Calculated properties

r2SCAN run on LaIrAl6 in P4/mmm, tetragonal finished: elastic modulus c11 = 178 GPa, elastic modulus c12 = 52.3 GPa, elastic modulus c13 = 62.3 GPa, elastic modulus c33 = 162 GPa, elastic modulus c44 = 59.3 GPa, elastic modulus c66 = 52.0 GPa
r2SCAN run on Li2MgRhO4 in P2/m, monoclinic finished: hyperbolic bandwidth = 0.24 eV, avg. Im ε_inter for λ from 800 to 2500 nm = 1.4
HSE06 run on NaHgSb in P63mc, hexagonal finished: computed band-gap energy = 0.00 eV
r²SCAN+rVV10 run on C10H4I2O3 in P-1, triclinic finished: occupation n_5p per I atom = 4.8, barycentre of the filled part of the I 5p band referenced to the valence band edge Ev = -1.55 eV